First-principles data

Compound  Symmetry  Theory  Average distance between Mo and its 15 nearest neighbours [Å]
Mo2WNi3P3  Amm2  DFT-r2SCAN  2.761